DFT results

Within DFT-HSE06, the vacancy–magnesium complex (V_O–Mg_Zr) in baddeleyite (ZrO2) (charge -1, spin 1/2, on the O site with 3 Zr at a mean 2.09 Å, about C1 symmetry, nucleus: Zr with 6 O at 2.04 to 2.26 Å, with the most spin) (remark: not checked against measurements) is found to have a CQ(⁹¹Zr) of -48.1 MHz and a η_EFG of 0.59.
Within DD-PBE0 on HSE06 geometries, the lanthanum–lanthanum complex (La_Zr–La_Zr) in ordered Hf0.5Zr0.5O2 [Pc] (polar orthorhombic phase, Hf and Zr in alternate (001) planes, charge -1, spin 1/2, about C1 symmetry, nucleus: Zr with 7 O at 2.02 to 2.28 Å, 2.12 Å from the atom with the most spin) (remark: this charge is never the stable one) is found to have a CQ(⁹¹Zr) of 39.8 MHz and an atomic spin population (Voronoi partitioning) of -0.013 electrons.